According to GGA-PBEsol, Mg at the Σ19 (331)[1-10] symmetric tilt grain boundary in fcc Al (one solute atom per 0.87 nm²) (remark: the same calculation in r2SCAN missed its lab check) has an E_seg,min (from a bulk Al substitutional site, negative if bound) of -0.22 eV.